Crystal & Space group & System & Method & Remark & Result \\
\hline
Y$_3$Be$_2$B$_4$ (yttrium beryllium boride) & P$\bar{3}$m1 & - & r2SCAN+rVV10 & the magnetic order is undecided & magnetic moment per atom 0.05 μB/atom \\
FeAsO$_4$ & C222$_1$ & - & r2SCAN & - & magnetic moment per atom 0.00 μB/atom \\
Ti$_2$NbAu$_2$B$_4$ (titanium niobium gold boride) & C2/m & (001) face & r2SCAN & - & E$_{ad}$ (intact H$_2$O, r2SCAN) -0.28 eV \\
Pt3In5 & I4/m & - & r2SCAN & - & bulk modulus K 116 GPa \\